| formula | symmetry | functional | remark | ΔH_mix relative to Mg3Zn2Sn (P4/mmm) and Cd3Zn2Sn (P4/mmm) [meV atom⁻¹] |
|---|---|---|---|---|
| Mg3Cd3Zn4Sn2 | I4/mmm | r²SCAN+rVV10 | doubtful: the cell and its end members may not have kept one structure | -7.914 |
| MgCd5Zn4Sn2 | I4/mmm | PBEsol | doubtful: the cell and its end members may not have kept one structure | -6.206 |